First-principles data

| compound | system | functional | remark | result |
|---|---|---|---|---|
| hydroxylated α-Al2O3(0001), with 15.3 bridging OH per nm² | C atom (in a molecule with no bond to the surface; bonded to 3 H and O) of intact adsorbed MeOH, coverage 0.73 per nm² | r2SCAN on r2SCAN+rVV10 geometries | - | C Bader charge (ground state) 0.57 e; Bader charge on C in the core-hole state, including the charge of the hole -0.55 e; screening electrons gained by the adsorbate with the core hole (Bader count, which overstates charge transfer) 0.08 |
| amorphous SiO2 after drying, with 1.4 free OH/nm² and exposed, strained Si centers | C atom (bonded to 3 H and C) of intact adsorbed butanal, coverage 0.69 × 10¹⁴ cm⁻² | r2SCAN on r2SCAN+rVV10 geometries | one small patch, and a learned potential made the glass; the surface is metastable, as it has a lower form; at best metastable, as a reacted form is lower | C Bader charge (ground state) 0.03 e; Bader charge on C in the core-hole state, including the charge of the hole -1.11 e; screening electrons gained by the adsorbate with the core hole (Bader count, which overstates charge transfer) 0.06 |
| bare amorphous InGaZnO4 | C atom (in C8H24N4Ta; bonded to 3 H and N; one of 8 alike) of the adsorbed product of the step Ta(NMe2)5 → Ta(NMe2)4* + NMe2*, coverage 0.86 per nm² | r2SCAN on r2SCAN+rVV10 geometries | one small patch, and a learned potential made the glass; the product may have lower forms | C Bader charge (ground state) 0.41 e; Bader charge on C in the core-hole state, including the charge of the hole -0.77 e; screening electrons gained by the adsorbate with the core hole (Bader count, which overstates charge transfer) 0.13; initial-state C 1s CLS range over like atoms (max − min) 0.56 eV |
| clean Si(100)-p(2×2) surface with asymmetric dimers | C atom (bonded to O and Co; one of 2 alike) of intact adsorbed Co(CO)3(NO), coverage 0.85 × 10¹⁴ cm⁻² | r2SCAN on r2SCAN+rVV10 geometries | less sure, as electrons probably drifted into a level that the hole pulls down | Bader charge on C in the core-hole state, including the charge of the hole 0.34 e; screening electrons gained by the adsorbate with the core hole (Bader count, which overstates charge transfer) 0.55 |